We ran DFT-PBE on a neutral Si-on-Ti antisite defect (next to 3 Ge and 7 Si) in ordered TiGe0.5Si1.5 (space group C2) (36-atom supercell) and found that its average DOS within approximately ±0.4 eV of the Fermi level is 0.412 states/eV per atom.

We ran DFT-PBEsol on a Zn-on-Al substitution in YAl2N3 (space group Cmc2_1) (12.5% Zn doping) (remark: doubtful: the moment doesn't fit the electron count, so bands are partly filled on this k-mesh) and found that its calculated largest energy gap near the Fermi level is 2.030 eV and its calculated HOMO-LUMO energy gap ΔEHL is 0.000 eV.

When Hf3VO8 (space group C222) is calculated with DFT-r2SCAN (remark: doubtful), the average DOS within approximately ±0.4 eV of the Fermi level is 0.280 states/eV per atom and the DOS spin polarization near EF is 100 %.

When ordered CaTe0.5Se0.5 (space group P4/mmm) is calculated with GW (G₀W₀@PBEsol), the calculated energy band gap is 2.9 eV.

When the (010) surface of Si2N2O (space group Cmc21) (5.5 Å film) is calculated with DFT-PBEsol, the valence band maximum below the vacuum level is 6.1 eV.

When a neutral Al-on-In antisite defect in In2AlAs3 (space group I-4m2) (30-atom supercell) is calculated with HSE06@PBE, the calculated largest energy gap near the Fermi level is 0.754 eV and the calculated HOMO-LUMO energy gap ΔEHL is 0.754 eV.

When As substituting for Se (site 2 of 4) in Hf3ZrSe8 (space group P2/m) (1 in 16) is calculated with rev-vdW-DF2, the substitution energy E_sub is 1.9 eV.

When the (010) surface of LiGaS2 (space group Pna21) (7.9 Å film) is calculated with DFT-PBEsol, the E_vac − E_CBM is 3.5 eV.

When a sheet of LuTlPI (space group R3m) (2 layers) is calculated with DFT-PBEsol (remark: doubtful), the E_vac − E_CBM is 4.0 eV.

Experimentally, SiSSe (phase not stated) has a density of 2.63 g/cm³ (orthorhombic, shock-synthesised). We ran r²SCAN+D3(BJ) on SiSSe (space group P3m1) and found that its cell length a is 3.378 Å, its c lattice constant is 6.000 Å, its mass density is 3.896 g/cm^3, its average nearest-neighbor distance is 2.368 Å and its average spacing between neighboring layers is 6.000 Å.

When the TiVS2 (0 1 0) surface (space group Pmc2_1) (11.6 Å thick film) is calculated with PET-MAD-S 1.6 (machine-learned potential), the surface energy is 1.7 J/m2.

When a neutral Ge monovacancy (site 1 of 5) in Ge5Sn (space group P2/m) (germanium-rich, 24 atoms/cell) is calculated with DFT-PBEsol, the formation enthalpy is 1.8 eV.

We ran DFT-PBE on the CuPt-type GaAs0.5Sb0.5 (11-20) surface (6.4 Å thick film) and found that its E_vac − E_CBM is 4.6 eV.

When a Na-on-Li substitution in layered α-LiAlO2 (1 in every 16 substituted) is calculated with MACE-MPA-0 (machine-learned potential), the substitution energy E_sub is 1.2 eV.

We ran DFT (LDA) on the LiIrGa2 (1 1 0) surface (space group Fm-3m) (4.3 Å thick film) (remark: doubtful: it includes the strain energy of another functional's geometry) and found that its surface energy is 1.4 J/m2.

When Ag (Fm-3m) is measured, the mean surface energy is 1.14 J/m². When the (111) surface of Ag (space group Fm-3m) (21.1 Å film) is calculated with SCC-DFTB (tight binding), the surface energy is 1.1 J/m2.

When the (11-20) surface of SnGeSeTe (space group R3m) (4.2 Å film) is calculated with optB88-vdW, the calculated Eg^dir is 1.069 eV.

We ran DFT-PBE on PtPdSi2 (space group Pmc2_1) and found that its V/N is 15 Å³ per atom.

When the FeB (0 0 1) surface (space group Pnma) (5.9 Å thick film) is calculated with DFT-PBEsol, the surface energy is 3.3 J/m2.

We ran PET-OMat-S (machine-learned potential) on ZrMoN2 (space group P-6m2) and found that its lowest zone-centre optic mode frequency (negative when imaginary) is 149.4 cm⁻¹.

When the beta-HgS (1 1 0) surface (10.4 Å thick film) is calculated with DFT-PBEsol, the E_vac − E_CBM is 5.0 eV.

We ran PBE+D3(BJ) on a neutral native S interstitial in ordered Sn0.5Ge0.5S0.5Se1.5 (space group P3m1) (24-atom supercell) and found that its maximum host-atom displacement is 0.782 Å.

When ordered Ge0.25Si0.75 (space group Pmn2_1) is calculated with PET-OMat-S (machine-learned potential), the V/N is 21 Å³ per atom.

We ran DFT-HSE06 on kalininite (ZnCr2S4) and found that its maximum site-projected spin moment is 2.842 Bohr magnetons.